Formula & Case & Functional & Remark & Result \\
\hline
In-Ga-Zn oxide (amorphous, 1:4:1 metal atomic ratio) & Ga atom (bonded to 5 O; 3.53 Å from the defect) at an O vacancy holding one H (charge +1; as H on metal; the missing O was bonded to 1 In, 2 Ga and 1 Zn; nearest metals Ga at 1.8 Å, Zn at 2.1 Å, Ga at 2.3 Å, In at 2.4 Å and Ga at 3.5 Å) & LAK on r2SCAN geometries & such values missed their lab check; a learned potential made the glass & NQCC C_Q for Ga-71 11.5 MHz \\
alpha-gallium(III) nitride & O_N-V_N associate, M_tot = 0 μ_B at q = +2, M_tot = 1 μ_B at q = +1, metastable state at q = +2 & r2SCAN & the pair isn't bound at some charges; such energies were too low in their lab check & vertical photoionization energy for electron emission from charge state +1 1.30 eV; Eem^vert (h⁺ capture, initial q = +1) 1.07 eV \\